Computed values

Q: What does TPSS give for L11 PtAg (R-3m)?
A: The density of states within about 0.2 eV of the Fermi level is 0.405 states/eV per atom, the mean Fermi velocity is 8.372 10⁵ m/s and the energy relative to the P63/mmc structure is -9.68 meV/atom.